Computed values

compound  system  theory  remark  result
polar orthorhombic (Pca21) Hf0.5Zr0.5O2 with Ce on 12.5% of the cation sites  (111) film with ε_xx = ε_yy = -2% in the film plane, one Hf14Zr14Ce4O64 SQS supercell, all polar units switched together via the tetragonal phase  DFT (LDA)  the same calculation in r2SCAN+rVV10 missed its lab check; real films switch at far lower fields  E_c,int from the path's maximum slope, forward direction 8.1 MV/cm; intrinsic coercive field from the maximum slope of the switching path, backward 6.3 MV/cm
LaF3(0001)  ligand transfer F* + NbCl5 → Cl* + NbFCl4, which hands Cl to a top La atom (originally bonded to 9 F), 1.33 nm² cell  ωB97M-V//r2SCAN+rVV10  r2SCAN+rVV10 missed its lab check on barriers; a higher saddle may lie on the way; a lower path may exist; a more strongly bound state lies off this path  overall barrier height with desorption, max(E_j − E_i) for state j after state i 1.35 eV